Calculated properties

* MgPb (P4/mmm), (110) slab, 13.1 Å film: DFT-PBE surface energy 0.44 J/m2
* NiPt (R-3m), (11-20) surface, 8.0 Å film: DFT-PBEsol work function 4.75 eV
* GeBi$_2$Se$_2$Te$_2$ (R3m), neutral Bi vacancy defect (VBi) (site 1 of 2), 28-atom cell: rev-vdW-DF2 mean outward shift of the defect site's first shell of neighbours -0.038 Å, largest shift of a host atom 0.244 Å
* ZnInGaTe$_4$ (I$\bar{4}$): DFT-PBE hole mass (harmonic mean over directions) 0.196 m_e, shear modulus (Hill average) 16.11 GPa, Young's modulus (Hill average) 40.23 GPa, elastic constant C11 41.76 GPa, elastic constant C12 23.08 GPa, elastic constant C13 17.73 GPa
* WMo$_2$ (Cmmm), (010) slab, 6.6 Å film: EAM (force field) surface energy 2.46 J/m2
* Ge$_2$Sn$_3$ (C2/m): DFT-r2SCAN density of states within about 0.4 eV of the Fermi level 0.142 states/eV per atom
* W$_2$Mo$_2$SeTe$_7$ (Pm), neutral Mo vacancy defect (VMo) (next to 6 Te and 2 W), 24-atom cell, from the pure elements: PET-OMat-S (machine-learned potential) (remark: doubtful: it includes the strain energy of another functional's geometry) defect formation energy 1.93 eV
* CdZn2Te3 (P3m1): DFT-PBE density 5.467 g/cm³, mean distance to the nearest neighbour 2.704 Å, lattice constant a 4.466 Å, lattice constant c 11.01 Å, mean distance from Te to its 4 nearest neighbours 2.743 Å
* Mg2AsBr (R3m), neutral bromine monovacancy, 28-atom simulation cell: DFT-PBEsol computed widest gap near the Fermi level 0.302 eV, computed gap between filled and empty levels 0.000 eV
* VMoN$_2$ (P6$_3$/mmc): DFT-PBEsol density of states within about 0.4 eV of the Fermi level 0.305 states/eV per atom
* In$_2$TeS (Pmn2$_1$), (100) slab, 8.4 Å film: DFT-PBE computed smallest direct gap 1.211 eV
* AlB2-type HfB$_2$, neutral interstitial H atom (H$_{i}$), 24-atom cell: MS2 density of states within about 0.4 eV of the Fermi level 0.125 states/eV per atom
* Ge$_2$Si$_3$ (C2/m): DFT-PBE volume 21.7 Å³/atom
* W$_2$S$_3$Se (C2/m), 2D sheet, 1 layer: r2SCAN+D3(BJ)-ATM (remark: doubtful) ionization energy 5.55 eV
* HfTi$_3$N$_4$ (C2/m), (010) slab, 6.1 Å film: DFT-r2SCAN work function 3.19 eV
* Pb$_2$HfTiO$_6$ (Pmm2), neutral native Pb interstitial (Pb$_{i}$), 30-atom cell: DFT-PBEsol largest shift of a host atom 1.021 Å
* Al2TeSe (R3m): PET-OMat-S+D3(BJ) (machine-learned potential) volume 27.4 Å³/atom
* Ge8S4Te3Se (Cm): rev-vdW-DF2 energy of mixing from Ge2SSe and Ge2STe in the Pmn21 structure 4.742 meV/atom, hole mass (harmonic mean over directions) 0.233 m_e
* Ti$_2$Ga (P6$_3$/mmc), (10$\bar{1}$0) slab, 7.8 Å film: DFT-PBEsol surface energy 2.35 J/m2
* alpha-Li$_3$Sb: DFT (LDA) energy of formation -0.69 eV/atom
* rutile WO$_2$, (100) slab, 10.0 Å film: DFT-PBE work function 5.92 eV; vs experimental value: WO2 (P21/c): work function = 4.95 eV
* BeZnO$_2$ (I$\bar{4}$2d), (110) slab, 9.0 Å film: DFT-PBEsol surface energy 1.25 J/m2
* HfSSe (P$\bar{3}$m1), neutral S vacancy defect (VS), 24-atom cell: DFT (LDA) (remark: doubtful) net spin moment of the cell 0.338 μB, largest spin moment on one atom 0.025 μB
* MgSn$_5$O$_6$ (Pmm2), 2D sheet, 1 layer: HSE06@PBE (remark: doubtful) ionization energy 6.09 eV
* In$_3$GaSe$_3$S (Cm), 2D sheet, 1 layer: DFT (LDA) ionization energy 6.17 eV
* Li$_2$PtOsO$_6$ (R$\bar{3}$), neutral Li vacancy defect (VLi), 40-atom cell: DFT-PBEsol density of states within about 0.4 eV of the Fermi level 0.398 states/eV per atom
* MgSnGe$_4$O$_6$ (Pmm2): rev-vdW-DF2 (remark: doubtful: it includes the strain energy of another functional's geometry) energy of mixing from MgSn5O6 and MgGe5O6 in the Pmm2 structure 1.355 meV/atom
* In$_2$GaAs$_2$Sb (Imm2), (100) slab, 6.5 Å film: DFT-PBEsol surface energy 0.58 J/m2
* PdAl$_2$O$_4$ (Fd$\bar{3}$m): PET-OMat-S (machine-learned potential) bulk modulus 183 GPa
* Mg$_2$SSe (R3m), (11$\bar{2}$0) slab, 6.2 Å film: DFT-PBE ionization energy 5.92 eV
* ZrTiSiGe (P2$_1$/m), (100) slab, 9.7 Å film: DFT-PBEsol work function 4.03 eV
* CsCu$_2$Br$_3$ (Cmcm), neutral Cs vacancy defect (VCs), 24-atom cell: r2SCAN+rVV10 net spin moment of the cell 1 μB, largest spin moment on one atom 0.100 μB